First-principles data

crystal	space group	system	experimental value	method	remark	work function [eV]
YTaGe	P4/nmm	(100) surface, 10.0 Å film	-	vdW-DF3-opt1	-	3.87
CoRh2Mo	No. 139	(100) facet, 7.5 Å film	-	DFT (LDA)	-	4.69
ZnAg2Sr	No. 166	(11-20) facet, 9.1 Å film	-	DFT-HSE06	-	3.44
Sn3ZnMg4	No. 123	(110) facet, 11.3 Å film	-	r2SCAN+D3(BJ)-ATM	-	3.89
SnNi8As2	No. 2	(100) facet, 8.2 Å film	-	MS-PBEl	-	4.59
ytterbium dodecaboride	No. 225	(001) facet, 7.5 Å film	YbB12 (phase not stated): work function 4.2 eV (compact sample, effective value at 1900 K, thermionic emission)	DFT-HSE06	doubtful	4.97
TiRuRhIn	F-43m	(110) surface, 6.6 Å film	-	DFT-PBEsol	-	4.42
Sn2Te3	Pnma	sheet, 1 layer	-	vdW-DF3-opt2	-	5.14
GaZn2Ti3	No. 65	(100) facet, 5.9 Å film	-	DFT-PBEsol	-	4.00
Zn6Zr2Sc	No. 191	(10-10) facet, 6.4 Å film	-	r2SCAN+rVV10	-	4.43
ZnNiPdBa	No. 160	(11-20) facet, 8.6 Å film	-	DFT-PBEsol	-	3.15
WTa2Ge6	No. 21	(001) facet, 6.7 Å film	-	DFT-r2SCAN	-	4.30
ZrPtIn	F-43m	(110) surface, 11.2 Å film	-	SG4	-	3.87
In2ZnSc	-	film, in (001) orientation,, about 7 Å thick ({0001} on the underlying hexagonal axes), with Hg for the outermost In	-	DFT-HSE06	doubtful	3.92
Cr5V3	No. 123	(110) facet, 8.1 Å film	-	DFT-r2SCAN	-	4.83
Sn2Au3Sb2	No. 12	(110) facet, 8.1 Å film	-	DFT-PBEsol	-	4.41
Au8Sb	-	(110) film, about 13 Å thick, with Cu for the outermost Au	-	DFT-r2SCAN	-	4.26
RhGaSb	F-43m	(110) surface, 8.6 Å film	-	DFT-PBEsol	-	4.66
ZnAuPd2	No. 225	(110) facet, 11.0 Å film	-	DFT-PBEsol	-	5.00
Ag3Y2Ba	No. 123	(110) facet, 10.5 Å film	-	r2SCAN+rVV10	-	2.94
AuPtCa2	No. 123	(110) facet, 12.4 Å film	-	DFT-PBEsol	-	2.97
Ru3Rh	Imm2	(100) surface, 5.4 Å film	-	DFT-PBEsol	-	4.65
WZrPdSe6	-	2D sheet	-	r2SCAN+SOC	doubtful	5.63
NiAu4Cu5	P4/mmm	(110) surface, 6.2 Å film	-	DFT-r2SCAN	-	4.94
Ta3Si	No. 82	(100) facet, 10.2 Å film	-	DFT-HSE06	-	4.12
Ga2YLa	No. 123	(110) facet, 10.2 Å film	-	DFT-PBEsol	-	3.11
Pd4PtTa2	No. 12	(001) facet, 12.6 Å film	-	DFT-PBEsol	-	4.79
Ni2Y2Se	No. 166	(10-11) facet, 13.4 Å film	-	DFT (LDA)	-	2.50
niobium	-	film, in (001) orientation,, about 14 Å thick, with Mo for the outermost Nb	-	DFT-HSE06	-	4.40
iridium	No. 194	(0001) facet, 15.5 Å film	Ir (Fm-3m): work function 5.67 eV (one particular crystal face)	optPBE-vdW	-	5.73
Y8Zn2In	C2/m	(010) surface, 7.7 Å film	-	DFT (LDA)	-	2.62
KTl	P63/mmc	(11-20) surface, 10.7 Å film	-	r2SCAN+SOC	-	2.53